Simulation summary

Task: estimate the r2SCAN+rVV10 result for VNi$_{3}$P$_{3}$ (P2$_{1}$/m, #11) (remark: the magnetic order is undecided).
Answer: max. atomic moment 0.21 μ_B, magnetization 0.00 T, absolute DOS spin polarization at E$_{F}$ 0.00 % and E(lowest non-FM order) − E(FM) -1 meV per magnetic atom

Q: What does r2SCAN+rVV10 give for Tl$_{9}$BiTe$_{6}$ (I4/m, #87)?
A: The net spin moment is 0.00 μB per atom.

Task: estimate the r2SCAN result for Ba$_{3}$Zn$_{3}$N$_{4}$ (P-1, #2).
Answer: D$_{calc}$ 4.71 g/cc, E$_{compound}$ − E$_{competing}$ phases 174 meV atom⁻¹ and cohesive energy 3.34 eV atom⁻¹

Task: estimate the r2SCAN result for FeF$_{4}$ (P2$_{1}$2$_{1}$2, #18).
Answer: compression modulus 23 GPa

Q: What does PBEsol give for V2ZnB3 (Cmcm)?
A: The compression modulus is 212 GPa.

Task: estimate the r2SCAN result for KBa$_{3}$La$_{4}$V$_{8}$O$_{24}$ (P4/mmm, #123).
Answer: D$_{calc}$ 6.30 g/cc, E$_{compound}$ − E$_{competing}$ phases 17 meV atom⁻¹, cohesive energy 6.31 eV atom⁻¹ and density of states at the Fermi level 0.21 per eV per atom

Task: estimate the r2SCAN result for Mn$_{4}$Rh$_{3}$Pt(112) (I4/mmm, #139).
Answer: work function Φ 4.29 eV

Q: What does PBEsol give for Co$_{2}$Rh (Pnma, #62)?
A: The compression modulus is 242 GPa.

Q: What does r2SCAN+rVV10 give for Fe$_{2}$HfSe$_{4}$ (R-3m, #166)?
A: The volume per atom is 22.8 Å³/atom.

Task: estimate the r2SCAN result for BiGaO$_{3}$(10-14) (R3c, #161).
Answer: E$_{surf}$ 0.99 J/m2

Task: estimate the r2SCAN result for BaCaGe (P6$_{3}$/mmc, #194).
Answer: enthalpy of formation -0.60 eV atom⁻¹

Q: What does r2SCAN give for ScNi$_{2}$Al$_{2}$Si (Cmcm, #63)?
A: The enthalpy of formation is -0.69 eV atom⁻¹.

Task: estimate the r2SCAN result for MnGaB (Cmcm, #63).
Answer: max. atomic moment 2.81 μ_B, magnetization 0.00 T, absolute DOS spin polarization at E$_{F}$ 0.00 % and E(lowest non-FM order) − E(FM) -118 meV per magnetic atom

Q: What does r2SCAN give for Mg2NbN3 (P-3m1)?
A: The compression modulus is 140 GPa.

Q: What does r2SCAN give for the (101) surface of LuMnSi (Pnma)?
A: The E$_{surf}$ is 1.52 J/m2.

Q: What does r2SCAN+rVV10 give for BiRuTaO$_{7}$ (P2$_{1}$, #4)?
A: The D$_{calc}$ is 7.83 g/cc, the E$_{compound}$ − E$_{competing}$ phases is 63 meV atom⁻¹, the cohesive energy is 5.55 eV atom⁻¹ and the density of states at the Fermi level is 0.13 per eV per atom.